Calculated properties

* amorphous In-Ga-O with In:Ga = 1:5, Ga atom (bonded to 4 O; 3.30 Å from the defect) at an O vacancy (charge 0; the missing O was bonded to 1 In and 2 Ga; nearest metals Ga at 1.6 Å, Ga at 2.1 Å, In at 2.2 Å, Ga at 3.0 Å and Ga at 3.3 Å): HSE06 on r2SCAN geometries (remark: such values missed their lab check; a learned potential made the glass) ⁷¹Ga QCC (C_Q) 17.7 MHz
* amorphous oxide with a metal composition of In:Ga:Zn = 1:3:6, Ga atom (bonded to 4 O; 3.79 Å from the defect) at interstitial H (charge -1; as a hydroxyl; nearest metals Zn at 2.3 Å, Zn at 2.4 Å, Ga at 2.6 Å, Zn at 2.6 Å and In at 3.0 Å): r2SCAN (remark: such values missed their lab check; a learned potential made the glass; metals trap two of the electrons, and in HSE06 such forms are almost never as stable as charge +1; includes a lasting rearrangement of the glass) ⁷¹Ga QCC (C_Q) 19.4 MHz, asymmetry parameter of the nuclear quadrupole interaction 0.15
* amorphous Ga-Zn-O with Ga:Zn = 5:1, Ga atom (bonded to 5 O; to 4 O without the defect; 2.90 Å from the defect) at interstitial H (charge -1; as a hydroxyl; nearest metals Zn at 2.2 Å, Ga at 2.6 Å, Ga at 2.7 Å, Ga at 2.8 Å and Ga at 2.9 Å): r2SCAN (remark: such values missed their lab check; a learned potential made the glass; metals trap two of the electrons; includes a lasting rearrangement of the glass; the sign means little, as η is near 1) ⁷¹Ga QCC (C_Q) 12.6 MHz, asymmetry parameter of the nuclear quadrupole interaction 1
* amorphous oxide with a metal composition of In:Ga:Zn = 1:3:2, Ga atom (bonded to 5 O; 2.88 Å from the defect) at interstitial H (charge +1; as a hydroxyl; nearest metals Zn at 2.3 Å, Ga at 2.3 Å, Zn at 2.8 Å, Ga at 2.9 Å and Ga at 3.0 Å): r2SCAN (remark: such values missed their lab check; a learned potential made the glass; includes a lasting rearrangement of the glass) ⁷¹Ga QCC (C_Q) -12.4 MHz, asymmetry parameter of the nuclear quadrupole interaction 0.69
* amorphous Ga-Zn-O with Ga:Zn = 1:5, Ga atom (bonded to 4 O at 1.80 to 1.90 Å), defect-free, quenched sample 6: r2SCAN (remark: such values missed their lab check; a learned potential made the glass) ⁷¹Ga QCC (C_Q) 18.4 MHz, asymmetry parameter of the nuclear quadrupole interaction 0.41
* amorphous form of Ga2O3, Ga atom (bonded to 5 O at 1.90 to 2.00 Å), defect-free, quenched sample 7: r2SCAN (remark: such values missed their lab check; a learned potential made the glass) ⁷¹Ga QCC (C_Q) 17.9 MHz, asymmetry parameter of the nuclear quadrupole interaction 0.45
* amorphous In-Ga-O with In:Ga = 2:1, Ga atom (bonded to 4 O at 1.82 to 1.91 Å), defect-free, quenched sample 8: HSE06 on r2SCAN geometries (remark: such values missed their lab check; a learned potential made the glass) ⁷¹Ga QCC (C_Q) 18.0 MHz
* amorphous Ga-Zn-O with Ga:Zn = 1:1, Ga atom (bonded to 4 O at 1.80 to 1.88 Å) (the lower in coupling of 2 such), defect-free, quenched sample 7: HSE06 on r2SCAN geometries (remark: such values missed their lab check; a learned potential made the glass) ⁷¹Ga QCC (C_Q) -20.2 MHz
* amorphous In-Ga oxide (In:Ga = 1:1), Ga atom (bonded to 4 O; 3.76 Å from the defect) at an O vacancy (charge 0; the missing O was bonded to 3 In and 1 Ga; nearest metals Ga at 1.5 Å, In at 2.0 Å, In at 2.4 Å, In at 2.5 Å and Ga at 3.5 Å): r2SCAN (remark: such values missed their lab check; a learned potential made the glass) ⁷¹Ga QCC (C_Q) 25.0 MHz, asymmetry parameter of the nuclear quadrupole interaction 0.38
* amorphous In-Ga-Zn oxide (In:Ga:Zn = 1:4:1), Ga atom (bonded to 5 O; 3.20 Å from the defect) at an O vacancy (charge 0; the missing O was bonded to 3 In and 1 Ga; nearest metals Ga at 1.6 Å, In at 1.8 Å, In at 2.6 Å, In at 2.7 Å and Ga at 3.2 Å): HSE06 on r2SCAN geometries (remark: such values missed their lab check; a learned potential made the glass) ⁷¹Ga QCC (C_Q) -21.1 MHz
* amorphous oxide with a metal composition of In:Ga:Zn = 2:1:3, Ga atom (bonded to 4 O; 2.33 Å from the defect) at an O vacancy holding two H (charge +2; as one H on metal and a hydroxyl; the missing O was bonded to 1 Ga and 3 Zn; nearest metals Zn at 1.9 Å, Zn at 2.0 Å, Zn at 2.3 Å, Ga at 3.1 Å and Zn at 3.4 Å): HSE06 on r2SCAN geometries (remark: such values missed their lab check; a learned potential made the glass) ⁷¹Ga QCC (C_Q) -20.3 MHz
* amorphous Ga-Zn-O with Ga:Zn = 1:2, Ga atom (bonded to 4 O; 3.89 Å from the defect) at interstitial H (charge -1; as H on metal; nearest metals Ga at 1.6 Å, Zn at 2.9 Å, Zn at 3.1 Å, Ga at 3.2 Å and Zn at 3.4 Å): r2SCAN (remark: such values missed their lab check; a learned potential made the glass; usually not the lowest form at this charge) ⁷¹Ga QCC (C_Q) 21.1 MHz, asymmetry parameter of the nuclear quadrupole interaction 0.80